Calculated properties

Al–O bond cleavage in Al(OH)F(H2O)-OAl(OH)2(H2O) (a cluster model of Al2O3) by HCl in aqueous solution, reactants plus 3 explicit H2O, preformed etchant complex conc. 1 M, incoming group attaches to the metal first; ωB97M-V/C-PCM//B3LYP-D4 (remark: this method missed its lab check; includes the metal's uptake of water; the metal may hold too few waters; forms with a further bridge, which can be much lower, were left out); free energy of the pre-reaction complex with respect to the isolated reactants at 25 °C -87.1 kJ mol⁻¹; Gibbs energy of activation Δ‡G for TS1 measured from the isolated reactants (formation of the Al-Cl bond, 25 °C) -48.4 kJ mol⁻¹; intermediate free energy referenced to the free reactants (bond not yet broken, entering group other than water bonded to the metal, 25 °C) -80.2 kJ mol⁻¹; Gibbs energy of the Al–O cleavage transition state (TS2) at 25 °C measured from the reactants at infinite separation -1.0 kJ mol⁻¹; ΔGPC relative to isolated reactants (T = 25 °C) -58.5 kJ mol⁻¹
HF-assisted Si-O hydrolysis step in aqueous etching of SiO2 (modeled by the SiF3-OSiH3 cluster), 3 additional explicit water molecules, 1 M etchant, associative mechanism; ωB97M-V/C-PCM//B3LYP-D4 (remark: this method missed its lab check); free energy of the pre-reaction complex with respect to the isolated reactants at 25 °C 29.7 kJ mol⁻¹; Gibbs energy of activation Δ‡G for TS1 measured from the isolated reactants (formation of the Si-O bond, 25 °C) 41.9 kJ mol⁻¹; Gibbs free energy of the first intermediate (adduct) relative to the separated reactants at 25 °C 25.3 kJ mol⁻¹; G_rel of the 2nd TS (2 H transfers, T = 25 °C, zero at isolated reactants) 40.6 kJ mol⁻¹; Gibbs free energy change from the separated reactants to the second intermediate, an adduct, at 25 °C 29.8 kJ mol⁻¹; ΔG(separated reactants → adduct IM3) at 25 °C 45.7 kJ mol⁻¹
aqueous scission of the silicon–nitrogen bond in Si(NH2)3-N(CH3)SiH3 (a molecular model for SiCN) by HF in the presence of H3O⁺, 3 additional explicit water molecules, 1 M preassociated etchant, associative pathway; LC-ωPBE-D3(BJ)/SMD//B3LYP-D4 (remark: this method missed its lab check); free energy of the pre-reaction complex with respect to the isolated reactants at 25 °C -44.9 kJ mol⁻¹; Gibbs energy of activation Δ‡G for TS1 measured from the isolated reactants (formation of the Si-F bond, 25 °C) -26.1 kJ mol⁻¹; Gibbs free energy of the first intermediate (adduct) relative to the separated reactants at 25 °C -104.1 kJ mol⁻¹; Gibbs free energy of TS2 (Si–O bond formation) relative to the separated reactants at 25 °C -72.8 kJ mol⁻¹; Gibbs free energy change from the separated reactants to the second intermediate, an adduct, at 25 °C -88.5 kJ mol⁻¹; relative free energy of TS3 (2 H transfers, 25 °C, isolated reactants = 0) -79.2 kJ mol⁻¹
the aqueous cleavage of the Si-O bond of Si(OH)3-OSiH3 (a cluster model of SiO2) by F⁻, 4 further explicit waters, etchant at 1 mol/L, associative path; ωB97M-V/C-PCM//B3LYP-D4 (remark: this method missed its lab check); free energy of the pre-reaction complex with respect to the isolated reactants at 25 °C 1.0 kJ mol⁻¹; Gibbs energy of activation Δ‡G for TS1 measured from the isolated reactants (formation of the Si-F bond, 25 °C) 34.5 kJ mol⁻¹; ΔG(separated reactants → intermediate adduct) at 25 °C 14.8 kJ mol⁻¹; Gibbs energy of the Si–O cleavage transition state (TS2) at 25 °C measured from the reactants at infinite separation 51.7 kJ mol⁻¹; ΔGPC relative to isolated reactants (T = 25 °C) 18.0 kJ mol⁻¹
aqueous cleavage of the Si-N bond of Si(OH)2-NH in the ring Si(OH)2NH(SiH2NH)2 (a cluster model of silicon nitride) by F⁻, 3 additional explicit water molecules, 1 M etchant, associative mechanism; r2SCAN-D4/SMD//B3LYP-D4 (remark: this method missed its lab check); free energy of the pre-reaction complex with respect to the isolated reactants at 25 °C 14.4 kJ mol⁻¹; Gibbs energy of activation Δ‡G for TS1 measured from the isolated reactants (formation of the Si-F bond, 25 °C) 42.6 kJ mol⁻¹; Gibbs free energy of the first intermediate (adduct) relative to the separated reactants at 25 °C 39.7 kJ mol⁻¹; ΔG of TS2 vs. separated reactants (H transfer, 25 °C) 52.7 kJ mol⁻¹; Gibbs free energy change from the separated reactants to the second intermediate, an adduct, at 25 °C 50.5 kJ mol⁻¹; ΔGPC relative to isolated reactants (T = 25 °C) -20.0 kJ mol⁻¹
Ge–Ge bond scission by HF2⁻ in water for the germanium model cluster GeH2(OH)–GeH3, direct reaction in 1 M etchant without forming an adduct, 3 extra explicit solvent waters; PBE0-D3(BJ)/SMD//B3LYP-D4 (remark: this method missed its lab check); free energy of the pre-reaction complex with respect to the isolated reactants at 25 °C 20.7 kJ mol⁻¹; Gibbs free energy of the intermediate (bond cleaved, new group on the central atom) relative to the separated reactants at 25 °C 118.6 kJ mol⁻¹; ΔG of TS2 vs. separated reactants (H transfer, 25 °C) 122.4 kJ mol⁻¹; ΔGPC relative to isolated reactants (T = 25 °C) 21.7 kJ mol⁻¹
breaking of the Nb-O bond in a cluster model of Nb2O5, NbO(OH)2-ONbO(OH)2, by aqueous H2O2 along a pathway that preserves the latter's O-O bond, 3 additional explicit waters, etchant concentration 1 mol/L, via initial coordination of the entering group to the metal; r2SCAN-D4/SMD//B3LYP-D4 (remark: this method missed its lab check; includes the metal's uptake of water; the metal may hold too few waters; forms with a further bridge, which can be much lower, were left out); free energy of the pre-reaction complex with respect to the isolated reactants at 25 °C -4.3 kJ mol⁻¹; ΔG for forming the first intermediate, with the bond unbroken and a new non-water ligand on the metal, from the separate reactants at 25 °C -13.0 kJ mol⁻¹; ΔG of TS2 vs. separated reactants (H transfer, 25 °C) -7.9 kJ mol⁻¹; Gibbs free energy change at 25 °C from the separated reactants to the second intermediate, with the bond intact and a new non-water ligand on the metal center -15.5 kJ mol⁻¹; relative Gibbs energy of IM3 (bond unbroken, new non-aqua ligand on the metal center, separated reactants = 0, 25 °C) -26.2 kJ mol⁻¹; ΔGPC relative to isolated reactants (T = 25 °C) -31.5 kJ mol⁻¹
cleavage of the Si–Si bond in the Si cluster model SiH2(OH)-Si(OH)3 by aqueous F⁻, 3 additional explicit water molecules, 1 M etchant, associative mechanism; DLPNO-CCSD(T)/CBS//B3LYP-D4 plus ωB97M-V/SMD solvation (remark: this method missed its lab check); free energy of the pre-reaction complex with respect to the isolated reactants at 25 °C 11.8 kJ mol⁻¹; Gibbs free energy of the first intermediate (adduct) relative to the separated reactants at 25 °C 25.7 kJ mol⁻¹; relative Gibbs energy of TS2 (Si-Si cleavage, 25 °C, separated reactants = 0) 78.0 kJ mol⁻¹; Gibbs free energy change at 25 °C from the separated reactants to the second intermediate, with the bond broken and a new group bonded to the central atom 69.7 kJ mol⁻¹; relative free energy of TS3 (2 H transfers, 25 °C, isolated reactants = 0) 73.9 kJ mol⁻¹; ΔGPC relative to isolated reactants (T = 25 °C) -107.1 kJ mol⁻¹
the aqueous cleavage of the Si-O bond of Si(C3H7)(OH)2-OSiH3 (a cluster model of a low-k film or a silane's monolayer) by OH⁻, 3 further explicit waters, etchant at 1 mol/L, associative path; PBE0-D3(BJ)/SMD//B3LYP-D4 (remark: this method missed its lab check); free energy of the pre-reaction complex with respect to the isolated reactants at 25 °C -11.6 kJ mol⁻¹; Gibbs energy of activation Δ‡G for TS1 measured from the isolated reactants (formation of the Si-O bond, 25 °C) 55.3 kJ mol⁻¹; ΔG(separated reactants → intermediate adduct) at 25 °C 40.2 kJ mol⁻¹; Gibbs energy of the Si–O cleavage transition state (TS2) at 25 °C measured from the reactants at infinite separation 45.6 kJ mol⁻¹; ΔGPC relative to isolated reactants (T = 25 °C) -11.7 kJ mol⁻¹
aqueous oxidation of the Ge-Ge bond of GeH2(GeH3)-GeH3 (a cluster model of germanium) by H2O2 with NH3, 3 additional explicit water molecules, 1 M preassociated etchant, single-step oxidation; LC-ωPBE-D3(BJ)/SMD//B3LYP-D4 (remark: this method missed its lab check); free energy of the pre-reaction complex with respect to the isolated reactants at 25 °C 22.0 kJ mol⁻¹; Gibbs energy of the transition state relative to the separated reactants (2 Ge-O bonds form, Ge-Ge breaks and O-O breaks, 25 °C) 172.6 kJ/mol; ΔGPC relative to isolated reactants (T = 25 °C) -318.6 kJ mol⁻¹
the aqueous cleavage of the Si-O bond of Si(OH)-O at a corner of the cube Si8O12, whose other corners bear H (a cluster model of SiO2) by HF, 3 further explicit waters, etchant at 1 mol/L, associative path; r2SCAN-D4/SMD//B3LYP-D4 (remark: this method missed its lab check); free energy of the pre-reaction complex with respect to the isolated reactants at 25 °C 15.9 kJ mol⁻¹; ΔG(separated reactants → intermediate adduct) at 25 °C 19.1 kJ mol⁻¹; ΔG(TS2, Si–O cleavage + H transfer) vs. separated reactants at 25 °C 54.0 kJ mol⁻¹; ΔGPC relative to isolated reactants (T = 25 °C) 5.5 kJ mol⁻¹
cleavage of the Si–Si bond in the Si cluster model SiH2(OH)-SiH(SiH3)2 by aqueous OH⁻, direct reaction in 1 M etchant without forming an adduct, 3 extra explicit solvent waters; DLPNO-CCSD(T)/CBS//B3LYP-D4 plus ωB97M-V/SMD solvation (remark: this method missed its lab check); free energy of the pre-reaction complex with respect to the isolated reactants at 25 °C -18.4 kJ mol⁻¹; Gibbs energy of activation Δ‡G at 25 °C for step 1 (silicon–oxygen bond formation, silicon–silicon bond cleavage and hydrogen transfer) referenced to the separated reactants 65.3 kJ mol⁻¹; Gibbs free energy of the intermediate (bond cleaved, new group on the central atom) relative to the separated reactants at 25 °C -27.7 kJ mol⁻¹; ΔG of TS2 vs. separated reactants (H transfer, 25 °C) -13.8 kJ mol⁻¹; ΔGPC relative to isolated reactants (T = 25 °C) -93.1 kJ mol⁻¹
H3O⁺-assisted cleavage of the Si–N bond of Si(OH)3-NHSiF3 (a Si3N4 model cluster) by HF in water, 3 additional explicit water molecules, 1 M preassociated etchant, associative pathway; ωB97M-V/SMD//B3LYP-D4 (remark: this method missed its lab check); free energy of the pre-reaction complex with respect to the isolated reactants at 25 °C 26.3 kJ mol⁻¹; activation free energy ΔG‡ from the isolated reactants to TS1 at 25 °C (H transfer with formation of the Si-F bond) 52.9 kJ mol⁻¹; Gibbs free energy of the first intermediate (adduct) relative to the separated reactants at 25 °C 32.4 kJ mol⁻¹; Gibbs free energy change from the separated reactants to the second intermediate, an adduct, at 25 °C 4.1 kJ mol⁻¹; TS3 free energy referenced to the free reactants (H transfer, 25 °C) 37.5 kJ mol⁻¹; ΔG(separated reactants → adduct IM3) at 25 °C 11.3 kJ mol⁻¹
aqueous cleavage of the Ge-O bond of GeH(GeH3)2-OH (a cluster model of germanium) by H2O2 (keeping its O-O bond), 3 additional explicit water molecules, 1 M etchant, associative mechanism; ωB97M-V/C-PCM//B3LYP-D4 (remark: this method missed its lab check); free energy of the pre-reaction complex with respect to the isolated reactants at 25 °C 32.1 kJ mol⁻¹; first transition-state Gibbs energy referenced to infinitely separated reactants (germanium–oxygen bond formation and 2 hydrogen transfers, 25 °C) 106.7 kJ mol⁻¹; ΔG(separated reactants → intermediate adduct) at 25 °C 102.9 kJ mol⁻¹; ΔG(TS2, Ge–O cleavage + 2 H transfers) vs. separated reactants at 25 °C 102.8 kJ mol⁻¹; ΔGPC relative to isolated reactants (T = 25 °C) 23.0 kJ mol⁻¹
aqueous-phase Si-N cleavage by HF + HCl in Si(NH2)2F-NHSiH3 (SiN cluster model), 3 additional explicit water molecules, 1 M preassociated etchant, associative pathway; ωB97M-V/SMD//B3LYP-D4 (remark: this method missed its lab check); free energy of the pre-reaction complex with respect to the isolated reactants at 25 °C -15.3 kJ mol⁻¹; activation free energy ΔG‡ from the isolated reactants to TS1 at 25 °C (H transfer with formation of the Si-F bond) -13.3 kJ mol⁻¹; Gibbs free energy of the first intermediate (adduct) relative to the separated reactants at 25 °C -64.0 kJ mol⁻¹; ΔG of TS2 vs. separated reactants (H transfer, 25 °C) -49.1 kJ mol⁻¹; Gibbs free energy change from the separated reactants to the second intermediate, an adduct, at 25 °C -72.3 kJ mol⁻¹; free-energy change at 25 °C on going from the isolated reactants to the third transition state (formation of the Si-O bond) -59.5 kJ mol⁻¹
the aqueous cleavage of the Si-O bond of Si((CH2)3NH2)(OH)2-OSiH3 (a cluster model of a low-k film or a silane's monolayer) by HF with H3O⁺, 3 further explicit waters, etchant at 1 mol/L, its parts already together, associative path; PBE0-D3(BJ)/SMD//B3LYP-D4 (remark: this method missed its lab check); free energy of the pre-reaction complex with respect to the isolated reactants at 25 °C -41.4 kJ mol⁻¹; Gibbs energy of activation Δ‡G for TS1 measured from the isolated reactants (formation of the Si-F bond, 25 °C) 6.5 kJ mol⁻¹; Gibbs free energy of the first intermediate (adduct) relative to the separated reactants at 25 °C -2.3 kJ mol⁻¹; Gibbs free energy change from the separated reactants to the second intermediate, an adduct, at 25 °C -13.6 kJ mol⁻¹; Gibbs free energy of TS3 (Si-O bond cleavage) relative to the separated reactants at 25 °C -7.9 kJ mol⁻¹; ΔGPC relative to isolated reactants (T = 25 °C) -47.1 kJ mol⁻¹
aqueous-phase Si–Si bond scission by water (aided by H3PO4) in the Si(SiH3)(OH)2-SiH3 cluster model of Si, direct reaction in 1 M etchant without forming an adduct, 3 extra explicit solvent waters; LC-ωPBE-D3(BJ)/SMD//B3LYP-D4 (remark: this method missed its lab check); free energy of the pre-reaction complex with respect to the isolated reactants at 25 °C 15.8 kJ mol⁻¹; Gibbs energy of activation Δ‡G at 25 °C for step 1 (silicon–oxygen bond formation, silicon–silicon bond cleavage and hydrogen transfer) referenced to the separated reactants 106.3 kJ mol⁻¹; Gibbs free energy of the intermediate (bond cleaved, new group on the central atom) relative to the separated reactants at 25 °C 99.9 kJ mol⁻¹; G_rel of the 2nd TS (3 H transfers, T = 25 °C, zero at isolated reactants) 99.7 kJ mol⁻¹; ΔGPC relative to isolated reactants (T = 25 °C) -88.8 kJ mol⁻¹
aqueous cleavage of the Ge-O bond of Ge(OH)2F-OSiH3 (a cluster model of SiGe's oxide) by H2O2 (keeping its O-O bond), 3 additional explicit water molecules, 1 M etchant, associative mechanism; r2SCAN-D4/SMD//B3LYP-D4 (remark: this method missed its lab check); free energy of the pre-reaction complex with respect to the isolated reactants at 25 °C 13.7 kJ mol⁻¹; activation free energy ΔG‡ from the isolated reactants to TS1 at 25 °C (H transfer with formation of the Ge-O bond) 14.8 kJ mol⁻¹; Gibbs free energy of the first intermediate (adduct) relative to the separated reactants at 25 °C 7.4 kJ mol⁻¹; ΔG of TS2 vs. separated reactants (H transfer, 25 °C) 22.0 kJ mol⁻¹; Gibbs free energy change from the separated reactants to the second intermediate, an adduct, at 25 °C 26.1 kJ mol⁻¹; Gibbs free energy of TS3 (Ge-O bond cleavage) relative to the separated reactants at 25 °C 41.2 kJ mol⁻¹
aqueous cleavage of the Si-N bond of Si(NH2)3-NHSiH3 (a cluster model of silicon nitride) by NH2OH (by its O), 3 additional explicit water molecules, 1 M etchant, associative mechanism; ωB97M-V/C-PCM//B3LYP-D4 (remark: this method missed its lab check); free energy of the pre-reaction complex with respect to the isolated reactants at 25 °C 30.1 kJ mol⁻¹; activation free energy ΔG‡ from the isolated reactants to TS1 at 25 °C (H transfer with formation of the Si-O bond) 88.1 kJ mol⁻¹; Gibbs free energy of the first intermediate (adduct) relative to the separated reactants at 25 °C 19.6 kJ mol⁻¹; Gibbs free energy change from the separated reactants to the second intermediate, an adduct, at 25 °C 72.1 kJ mol⁻¹; Gibbs energy ΔG at 25 °C of transition state 3 (silicon–nitrogen bond cleavage accompanied by hydrogen transfer) referenced to infinitely separated reactants 78.7 kJ mol⁻¹; ΔGPC relative to isolated reactants (T = 25 °C) -11.2 kJ mol⁻¹
Ge-Sn bond-breaking step in wet etching of GeSn (modeled by the Ge(OH)3-SnH3 cluster) by liquid water, pure water, 3 explicit water molecules added, via the associative pathway; PBE0-D3(BJ)/SMD//B3LYP-D4 (remark: this method missed its lab check); free energy of the pre-reaction complex with respect to the isolated reactants at 25 °C 12.6 kJ mol⁻¹; Gibbs free energy of the first intermediate (adduct) relative to the separated reactants at 25 °C 87.2 kJ mol⁻¹; Gibbs energy of the Ge–Sn cleavage transition state (TS2) at 25 °C measured from the reactants at infinite separation 119.9 kJ mol⁻¹; Gibbs free energy change at 25 °C from the separated reactants to the second intermediate, with the bond broken and a new group bonded to the central atom 111.0 kJ mol⁻¹; TS3 free energy referenced to the free reactants (H transfer, 25 °C) 126.8 kJ mol⁻¹; ΔGPC relative to isolated reactants (T = 25 °C) 39.0 kJ mol⁻¹
Ge–Si bond cleavage in GeF3-SiH3 (a cluster model of SiGe) by HF in aqueous solution, 3 additional explicit water molecules, 1 M etchant, associative mechanism; DLPNO-CCSD(T)/CBS//B3LYP-D4 plus ωB97M-V/SMD solvation (remark: this method missed its lab check); free energy of the pre-reaction complex with respect to the isolated reactants at 25 °C 22.9 kJ mol⁻¹; activation free energy ΔG‡ from the isolated reactants to TS1 at 25 °C (H transfer with formation of the Ge-F bond) 30.9 kJ mol⁻¹; ΔG(separated reactants → intermediate adduct) at 25 °C 22.5 kJ mol⁻¹; Gibbs energy of the second transition state relative to the separated reactants (Ge-O forms, Ge-Si breaks and H transfer, 25 °C) 210.8 kJ/mol; ΔGPC relative to isolated reactants (T = 25 °C) 1.3 kJ mol⁻¹
aqueous cleavage of the Si-H bond of Si(OSiH3)3-H (a cluster model of silicon's native oxide) by two HF, 3 additional explicit water molecules, 1 M preassociated etchant, associative pathway; ωB97M-V/SMD//B3LYP-D4 (remark: this method missed its lab check); free energy of the pre-reaction complex with respect to the isolated reactants at 25 °C 42.6 kJ mol⁻¹; first transition-state Gibbs energy referenced to infinitely separated reactants (silicon–fluorine bond formation and 2 hydrogen transfers, 25 °C) 68.4 kJ mol⁻¹; ΔG(separated reactants → intermediate adduct) at 25 °C 59.7 kJ mol⁻¹; TS2 free energy referenced to the infinitely separated reactants (Si–H bond rupture and 2-fold H transfer, 25 °C) 91.5 kJ mol⁻¹; ΔGPC relative to isolated reactants (T = 25 °C) -60.2 kJ mol⁻¹
aqueous cleavage of the Sn-O bond of Sn(OH)3-OIn(OH)2(H2O) (a cluster model of an oxide of In, Ga, Zn or Sn, such as IGZO or ITO) by H3PO4, 3 additional explicit waters, etchant concentration 1 mol/L, via initial coordination of the entering group to the metal; PBE0-D3(BJ)/SMD//B3LYP-D4 (remark: this method missed its lab check; includes the metal's uptake of water; the metal may hold too few waters; forms with a further bridge, which can be much lower, were left out); free energy of the pre-reaction complex with respect to the isolated reactants at 25 °C -102.1 kJ mol⁻¹; Gibbs energy of activation Δ‡G for TS1 measured from the isolated reactants (formation of the Sn-O bond, 25 °C) -64.2 kJ mol⁻¹; ΔG for forming the first intermediate, with the bond unbroken and a new non-water ligand on the metal, from the separate reactants at 25 °C -112.5 kJ mol⁻¹; Gibbs free energy of TS2 (Sn–O bond formation) relative to the separated reactants at 25 °C -98.0 kJ mol⁻¹; Gibbs free energy change at 25 °C from the separated reactants to the second intermediate, with the bond intact and a new non-water ligand on the metal center -123.1 kJ mol⁻¹; Gibbs free energy of TS3 (Sn-O bond cleavage) relative to the separated reactants at 25 °C -58.7 kJ mol⁻¹
the aqueous cleavage of the Si-O bond of Si(CH3)(OH)2-OSiH3 (a cluster model of a low-k organosilicate) by H2SO4, 3 further explicit waters, etchant at 1 mol/L, its parts already together, associative path; LC-ωPBE-D3(BJ)/SMD//B3LYP-D4 (remark: this method missed its lab check); free energy of the pre-reaction complex with respect to the isolated reactants at 25 °C 10.3 kJ mol⁻¹; activation free energy ΔG‡ from the isolated reactants to TS1 at 25 °C (H transfer with formation of the Si-O bond) 62.6 kJ mol⁻¹; ΔG(separated reactants → intermediate adduct) at 25 °C 56.1 kJ mol⁻¹; ΔG(TS2, Si–O cleavage + H transfer) vs. separated reactants at 25 °C 80.3 kJ mol⁻¹; ΔGPC relative to isolated reactants (T = 25 °C) 34.7 kJ mol⁻¹
Si–C bond cleavage by aqueous HF2⁻ in the low-k organosilicate cluster model Si(OSiH3)3-CH3, 3 additional explicit water molecules, 1 M etchant, associative mechanism; PBE0-D3(BJ)/SMD//B3LYP-D4 (remark: this method missed its lab check); free energy of the pre-reaction complex with respect to the isolated reactants at 25 °C 33.1 kJ mol⁻¹; Gibbs energy of activation Δ‡G for TS1 measured from the isolated reactants (formation of the Si-F bond, 25 °C) 70.9 kJ mol⁻¹; ΔG(separated reactants → intermediate adduct) at 25 °C 60.7 kJ mol⁻¹; G(TS2) − ΣG(isolated reactants) for Si–C bond breaking with H transfer at 25 °C 167.3 kJ mol⁻¹; ΔGPC relative to isolated reactants (T = 25 °C) -66.2 kJ mol⁻¹
V-O hydrolysis step in acidic wet etching of V2O5 (modeled by the VO(OH)2-OVO(OH)2 cluster) with aqueous H3O⁺, 3 more waters included explicitly, 1 mol dm⁻³ etchant, proceeds by hydrolysis; r2SCAN-D4/SMD//B3LYP-D4 (remark: this method missed its lab check; probably too high, as the hydronium must stay beside the bond; includes the metal's uptake of water; the metal may hold too few waters; forms with a further bridge, which can be much lower, were left out); free energy of the pre-reaction complex with respect to the isolated reactants at 25 °C 38.1 kJ mol⁻¹; Gibbs free energy of activation for V–O bond cleavage at 25 °C relative to the separated reactants 73.4 kJ mol⁻¹; ΔGPC relative to isolated reactants (T = 25 °C) 51.3 kJ mol⁻¹
aqueous oxidation of the Si-Si bond of SiH2(OH)-SiH2PH2 (a cluster model of phosphorus-doped silicon) by HO2⁻, stepwise oxidation mechanism, 3 additional explicit waters, etchant concentration 1 mol/L; ωB97M-V/SMD//B3LYP-D4 (remark: this method missed its lab check); free energy of the pre-reaction complex with respect to the isolated reactants at 25 °C -12.9 kJ mol⁻¹; Gibbs energy of activation Δ‡G for TS1 measured from the isolated reactants (formation of the Si-O bond, 25 °C) 19.8 kJ mol⁻¹; ΔG(separated reactants → intermediate adduct) at 25 °C -4.6 kJ mol⁻¹; ΔG‡ of TS2 for Si–O formation with Si–Si cleavage, O–O cleavage and H transfer at 25 °C, measured from the separated reactants 11.7 kJ mol⁻¹; ΔGPC relative to isolated reactants (T = 25 °C) -544.7 kJ mol⁻¹
aqueous cleavage of the Ge-Si bond of Ge(OSiH3)3-SiH3 (a cluster model of SiGe under its native oxide) by F⁻, 3 additional explicit water molecules, 1 M etchant, associative mechanism; ωB97M-V/SMD//B3LYP-D4 (remark: this method missed its lab check); free energy of the pre-reaction complex with respect to the isolated reactants at 25 °C 30.1 kJ mol⁻¹; ΔG(separated reactants → intermediate adduct) at 25 °C 10.3 kJ mol⁻¹; Gibbs energy of the second transition state relative to the separated reactants (Ge-O forms, Ge-Si breaks and H transfer, 25 °C) 159.9 kJ/mol; ΔGPC relative to isolated reactants (T = 25 °C) -15.7 kJ mol⁻¹
aqueous cleavage of the Sn-O bond of Sn(CH3)(OH)2-OSn(OH)2CH3 (a cluster model of a tin-oxo resist) by acetic acid, 3 additional explicit waters, etchant concentration 1 mol/L, via initial coordination of the entering group to the metal; ωB97M-V/SMD//B3LYP-D4 (remark: this method missed its lab check; includes the metal's uptake of water; the metal may hold too few waters; forms with a further bridge, which can be much lower, were left out); free energy of the pre-reaction complex with respect to the isolated reactants at 25 °C -4.8 kJ mol⁻¹; intermediate free energy referenced to the free reactants (bond not yet broken, entering group other than water bonded to the metal, 25 °C) -29.2 kJ mol⁻¹; ΔGPC relative to isolated reactants (T = 25 °C) -19.6 kJ mol⁻¹
the aqueous cleavage of the In-O bond of InF2(H2O)-OIn(OH)2(H2O) (a cluster model of In2O3) by HF2⁻, 3 further explicit waters, etchant at 1 mol/L, a path on which the metal first binds the new group; ωB97M-V/SMD//B3LYP-D4 (remark: this method missed its lab check; includes the metal's uptake of water; the metal may hold too few waters; forms with a further bridge, which can be much lower, were left out); free energy of the pre-reaction complex with respect to the isolated reactants at 25 °C -60.3 kJ mol⁻¹; Gibbs energy of activation Δ‡G for TS1 measured from the isolated reactants (formation of the In-F bond, 25 °C) -43.9 kJ mol⁻¹; ΔG for forming the first intermediate, with the bond unbroken and a new non-water ligand on the metal, from the separate reactants at 25 °C -98.0 kJ mol⁻¹; Gibbs free energy of TS2 (In–F bond formation) relative to the separated reactants at 25 °C -56.3 kJ mol⁻¹; Gibbs free energy change at 25 °C from the separated reactants to the second intermediate, with the bond intact and a new non-water ligand on the metal center -102.7 kJ mol⁻¹; Gibbs free energy of TS3 (In-O bond cleavage) relative to the separated reactants at 25 °C -52.2 kJ mol⁻¹
the aqueous cleavage of the Si-N bond of Si(NH2)2(OH)-NHSiH3 (a cluster model of silicon nitride) by HF with acetic acid, 3 further explicit waters, etchant at 1 mol/L, its parts already together, associative path; r2SCAN-D4/SMD//B3LYP-D4 (remark: this method missed its lab check); free energy of the pre-reaction complex with respect to the isolated reactants at 25 °C -25.5 kJ mol⁻¹; Gibbs energy of activation Δ‡G for TS1 measured from the isolated reactants (formation of the Si-F bond, 25 °C) -4.6 kJ mol⁻¹; Gibbs free energy of the first intermediate (adduct) relative to the separated reactants at 25 °C -55.4 kJ mol⁻¹; Gibbs free energy change from the separated reactants to the second intermediate, an adduct, at 25 °C -74.4 kJ mol⁻¹; free-energy change at 25 °C on going from the isolated reactants to the third transition state (formation of the Si-O bond) -42.7 kJ mol⁻¹; ΔG(separated reactants → adduct IM3) at 25 °C -65.1 kJ mol⁻¹
the aqueous cleavage of the Hf-O bond of Hf(OH)3-OAl(OH)2(H2O) (a cluster model of doped or mixed HfO2) by F⁻, 3 further explicit waters, etchant at 1 mol/L, a path on which the metal first binds the new group; LC-ωPBE-D3(BJ)/SMD//B3LYP-D4 (remark: this method missed its lab check; includes the metal's uptake of water; the metal may hold too few waters; forms with a further bridge, which can be much lower, were left out); free energy of the pre-reaction complex with respect to the isolated reactants at 25 °C -62.8 kJ mol⁻¹; Gibbs energy of activation Δ‡G for TS1 measured from the isolated reactants (formation of the Hf-F bond, 25 °C) -21.7 kJ mol⁻¹; intermediate free energy referenced to the free reactants (bond not yet broken, entering group other than water bonded to the metal, 25 °C) -92.3 kJ mol⁻¹; Gibbs energy of the Hf–O cleavage transition state (TS2) at 25 °C measured from the reactants at infinite separation -35.7 kJ mol⁻¹; ΔGPC relative to isolated reactants (T = 25 °C) -80.2 kJ mol⁻¹